Simulation summary

Within r2SCAN meta-GGA, Zn$_{2}$In$_{2}$O$_{5}$ [R3m] is found to have a ΔH$_{f}$ of -1.66 eV/atom.

ScNiC$_{2}$(100) surface [P4/nmm] (10.0 Å film) was studied in r2SCAN meta-GGA, where its work function φ equals 3.72 eV.

Within r2SCAN+SOC, a Li$_{\mathrm{i}}^{0}$ center in GaGe$_{2}$Sb [I-42d] (32-atom cell, from the pure elements) (remark: doubtful: it includes the strain energy of another functional's geometry) is found to have an E$_{form}$ of 0.01 eV.

Within GFN1-xTB (tight binding), Si$_{3}$Ge$_{2}$C [Cmc2$_{1}$] is found to have a Voigt–Reuss–Hill shear modulus of 56.01 GPa, a Young's modulus (Voigt–Reuss–Hill average) of 143.8 GPa, a mixing enthalpy with respect to P63mc SiC and P63mc SiGe of 34.79 meV atom⁻¹, a Voigt-Reuss-Hill Poisson ratio ν$_{VRH}$ of 0.283, an empirically predicted hardness H$_{V}$ of 8.458 GPa and a polycrystalline longitudinal sound velocity of 7.083 km s⁻¹.

An Ag$_{\mathrm{Na}}^{0}$ center in NaAg$_{3}$S$_{2}$ [Fd-3m] (24-atom cell) was studied in DSH, where its calculated largest E$_{g}$ near the Fermi energy equals 1.644 eV and its calculated gap between the highest occupied and lowest unoccupied levels equals 1.644 eV.

Within r2SCAN+D3(BJ), the (11-20) surface of Ti4SbN2S [P-6m2] (4.8 Å film) is found to have an E$_{surf}$ of 1.92 J m⁻².

Within vdW-DF-cx, Bi$_{3}$SbP$_{4}$S$_{4}$ [P1] is found to have a directionally averaged hole effective mass (harmonic mean) of 0.379 m_0.

CaPb$_{3}$ [Pm-3m] was studied in LAK (remark: doubtful), where its near-Fermi-level density of states (DOS, window half-width ≈ 0.4 eV) equals 0.520 states/eV per atom.

Within HSE06 hybrid DFT, a V$_{\mathrm{Cl}}^{0}$ center in Fr$_{2}$NaFeCl$_{6}$ [Fm-3m] (30-atom cell, from the pure elements) (remark: doubtful: it includes the strain energy of another functional's geometry) is found to have an E$_{form}$ of 1.41 eV.

scheelite ScVO$_{4}$(001) surface (5.3 Å film) was studied in r2SCAN meta-GGA, where its E$_{surf}$ equals 0.66 J m⁻².

Within PET-OMat-S (machine-learned potential), Ca$_{4}$AlSn$_{3}$ [I4/mcm] is found to have a Voigt–Reuss–Hill shear modulus of 24.43 GPa, a Young's modulus (Voigt–Reuss–Hill average) of 60.44 GPa, an elastic modulus C$_{11}$ of 63.74 GPa, an elastic modulus C$_{12}$ of 30.14 GPa, an elastic modulus C$_{13}$ of 17.88 GPa and an elastic modulus C$_{33}$ of 85.65 GPa.

A Cs$_{\mathrm{K}}^{0}$ center in Cs$_{2}$KRhF$_{6}$ [Fm-3m] (40-atom cell, from the pure elements) was studied in HSE06 hybrid DFT (remark: doubtful: it includes the strain energy of another functional's geometry), where its E$_{form}$ equals 1.14 eV.

An Au$_{\mathrm{Ni}}$ center (site 1 of 2) in RuPtNi$_{2}$Al$_{4}$ [P4/mmm] (1 in 8) was studied in PET-OMat-S (machine-learned potential), where its substitution energy equals 1.02 eV.

A La$_{\mathrm{Mo}}$ center in D019 MoIr$_{3}$ (1 in 6) was studied in TPSS, where its near-Fermi-level density of states (DOS, window half-width ≈ 0.4 eV) equals 0.594 states/eV per atom.

TiZn(101) surface [P4/mmm] (9.0 Å film) was studied in r2SCAN meta-GGA, where its E$_{surf}$ equals 1.95 J m⁻².

WAlO$_{4}$(010) surface [P2$_{1}$/c] (6.8 Å film) was studied in GGA-PBEsol, where its E$_{surf}$ equals 1.15 J m⁻².

An O$_{\mathrm{S}}$ center (site 1 of 3) in Ti$_{3}$InS$_{6}$ [P-3m1] (1 in 24) was studied in SevenNet-0 (machine-learned potential) (remark: doubtful: it includes the strain energy of another functional's geometry), where its substitution energy equals -2.29 eV.

Within HSE06 hybrid DFT, CoCuSn$_{2}$(11-20) surface [P-6m2] (4.0 Å film) is found to have a near-Fermi-level density of states (DOS, window half-width ≈ 0.2 eV) of 0.308 states/eV per atom.

Within r2SCAN meta-GGA, LaY$_{3}$Hf$_{2}$Zr$_{2}$O$_{14}$ [C2/m] is found to have an atomic volume of 13.3 Å³/atom.

Within r2SCAN meta-GGA, the (10-10) surface of PdSn [P63/mmc] (3.5 Å film) is found to have a near-Fermi-level density of states (DOS, window half-width ≈ 0.2 eV) of 0.564 states/eV per atom.

A V$_{\mathrm{B}}^{0}$ center (next to 3 N) in B$_{5}$N$_{3}$P$_{2}$ [Imm2] (70-atom cell) was studied in r2SCAN meta-GGA (remark: doubtful: the result may have an error that comes from the set-up or the analysis), where its mean radial shift ⟨Δr⟩ of the defect's first neighbours (negative if inward) equals 0.254 angstrom.

Within r2SCAN+rVV10, Ru$_{2}$NiCu(110) surface [P4/mmm] (5.4 Å film) is found to have a work function φ of 4.92 eV.

Within DFT-LDA, SrHg2InSb [C2/m] is found to have a near-Fermi-level density of states (DOS, window half-width ≈ 0.4 eV) of 0.300 states/eV per atom.

A nanosheet of Pd$_{5}$BiSe$_{2}$ [I4/mmm] (1 layer) was studied in r2SCAN+D3(BJ), where its near-Fermi-level density of states (DOS, window half-width ≈ 0.2 eV) equals 0.537 states/eV per atom.